First-principles data

We ran LDA on ordered Sr0.5Ca0.5UO4 (#10) (remark: doubtful: it includes the strain energy of another functional's geometry) and found that its energy of mixing from SrUO4 and CaUO4 in the R-3m structure is 6.170 meV/atom.